Computed values

Crystal	Case	Method	Remark	Infrared intensity (per cell, field normal to the surface) [km/mol]
hydroxylated α-cristobalite SiO₂(101) (single silanols, 4.9 OH/nm²)	band of the symmetric Hf-C stretch of CH bonded to two C and Hf (mixed with the skeletal bend at Hf bonded to five C and three O; one mode per cell) at the reacting site after the step O-Hf(C5H5)(NMe2)(OH)* + H2O → O-Hf(C5H5)(OH)2* + HNMe2 (earlier: HfCp(NMe2)3 binds at O-H and loses NMe2 as HNMe2, then H2O replaces the grafted group's NMe2 with OH, releasing HNMe2), A_cell = 1.6 nm²	r2SCAN+rVV10	not checked against measurements; the product may have lower forms; less sure, as it couples to atoms that were held	11